Calculated properties

LAK on r2SCAN geometries predicts that an O atom (neighbours Ga at 1.91 Å (which has 4 O), Zn at 2.02 Å (4 O), In at 2.18 Å (4 O), In at 2.21 Å (5 O); 3.13 Å from the defect) at an O vacancy holding one H (charge 0; as H on metal; the missing O was bonded to 1 In, 1 Ga and 1 Zn; nearest metals In at 1.7 Å, Zn at 2.2 Å, Zn at 3.2 Å, In at 3.4 Å and Ga at 3.4 Å) in low-density amorphous InGaZnO$_4$ (4.75 g/cm³) (remark: a learned potential made the glass; this form is never the stable one in HSE06) has a net s spin on the atom (in its PAW sphere) of 0.007 electrons and a net p spin on the atom (in its PAW sphere) of 0.059 electrons.